DFT results

Crystal  Space group  Theory  Remark  Formation energy [eV per atom]
hexagonal C$_{2}$HfSi  P6$_{3}$mc  DFT-PBEsol  doubtful  -0.06
Ba2NiAlF9  P21  PBE+U  -  -3.71